Simulation summary

DFT-PBEsol run on MgCdO2 (space group Pmmn), neutral V_O (next to 2 Cd and 4 Mg), 32-atom cell, from the pure elements finished: formation energy = 4.26 eV